Computed values

| Formula | Case | Method | Remark | Thermochemical onset at 0 K [eV] |
|---|---|---|---|---|
| gas-phase dissociative electron attachment e⁻ + SnEt → Sn + C2H5⁻ | - | CCSD(T)//ωB97X-D3(BJ) | not checked against measurements; an atom's spin-orbit lowering may be too small | 2.26 |
| the gas-phase dissociative ionization e⁻ + GeEtCl3 → GeEtCl2 + Cl⁺ + 2 e⁻ | - | ωB97M-V//ωB97X-D3(BJ) | not checked against measurements | 16.99 |
| the gas-phase dissociative ionization e⁻ + WOCl4(NCMe) → WCl4(NCMe)⁺ + O + 2 e⁻ | NCMe: acetonitrile | ωB97M-V//ωB97X-D3(BJ) | not checked against measurements | 13.00 |
| gas-phase dissociative electron attachment e⁻ + Si(CH2Ph)F3 → SiF3 + CH2Ph⁻ | - | PBE0-D3(BJ)//ωB97X-D3(BJ) | not checked against measurements | 2.77 |
| dissociative electron capture by WO(NH2) in the gas phase giving WO + NH2⁻ | - | PBE0-D3(BJ)//ωB97X-D3(BJ) | not checked against measurements; a ground state's spin is unsure | 3.55 |
| Br⁻ + Li channel in DEA to gaseous LiBr | - | ωB97M-V//ωB97X-D3(BJ) | not checked against measurements | 0.94 |
| gas-phase dissociative electron attachment e⁻ + SnMeI3 → SnI3 + CH3⁻ | - | r2SCAN-D4//ωB97X-D3(BJ) | not checked against measurements | 2.44 |
| gas-phase dissociative ionization e⁻ + AlMe(OAc) → AlMe + OAc⁺ (rearranged) + 2 e⁻ | - | PBE0-D3(BJ)//ωB97X-D3(BJ) | not checked against measurements | 12.02 |
| gas-phase ion-pair formation e⁻ + SeH(tBu) → SeH⁻ + tBu⁺ + e⁻ | - | ωB97M-V//ωB97X-D3(BJ) | not checked against measurements | 7.02 |
| the gas-phase dissociative electron attachment e⁻ + SiEt3Cl → SiEt2Cl⁻ + C2H5 | - | PBE0-D3(BJ)//ωB97X-D3(BJ) | not checked against measurements | 2.16 |
| SiO(OH)⁺ + OH⁻ channel in the electron-impact ion-pair dissociation of gas-phase SiO(OH)2 | - | B2GP-PLYP-D3(BJ)//ωB97X-D3(BJ) | not checked against measurements | 12.70 |
| gas-phase dissociative electron attachment e⁻ + Si(O)Me → SiO⁻ + CH3 | - | B2GP-PLYP-D3(BJ)//ωB97X-D3(BJ) | not checked against measurements | 0.86 |
| WOCl + O⁻ channel of DEA to gaseous WO2Cl | - | PBE0-D3(BJ)//ωB97X-D3(BJ) | not checked against measurements | 5.56 |
| dissociative electron ionisation of isolated Ta(OH)4 (products: Ta(OH)3, OH⁺, 2 e⁻) | - | CCSD(T)//ωB97X-D3(BJ) | not checked against measurements | 17.25 |
| gas-phase dissociative ionization e⁻ + SiCl4(PMe3) → SiCl4⁺ + PMe3 + 2 e⁻ | - | ωB97M-V//ωB97X-D3(BJ) | not checked against measurements | 11.52 |
| gas-phase dissociative ionization e⁻ + CHCl=CHCl → CHClCCl + H⁺ + 2 e⁻ | parent molecule: (Z)-1,2-dichloroethylene | ωB97M-V//ωB97X-D3(BJ) | - | 18.13 |